Calculated properties

1. BiCoSe [P213], S on Se's site, in the growth that favours it most: r2SCAN with HSE06 band edges formation energy at the VBM for charge state 0 0.20 eV
2. baddeleyite (zirconium dioxide), Cr interstitial, under the most favorable growth conditions for the defect: r2SCAN with HSE06 band edges (remark: further charges may be stable) formation energy at the VBM for charge state +6 -8.33 eV, formation energy at the VBM for charge state +5 -8.43 eV, formation energy at the VBM for charge state +4 -8.02 eV, formation energy at the VBM for charge state +3 -6.90 eV, formation energy at the VBM for charge state +2 -4.53 eV, formation energy at the VBM for charge state +1 -1.00 eV
3. alpha-germanium, substitutional Bi, under the most favorable growth conditions for the defect: r2SCAN with HSE06 band edges formation energy at the VBM for charge state +1 0.97 eV, formation energy at the VBM for charge state 0 1.73 eV, formation energy at the VBM for charge state -1 2.73 eV
4. Mg2ZnO3 [P-3m1, No. 164], Er at the Zn position, under the most favorable growth conditions for the defect: r2SCAN with HSE06 band edges formation energy at the VBM for charge state +1 -2.22 eV, formation energy at the VBM for charge state 0 2.72 eV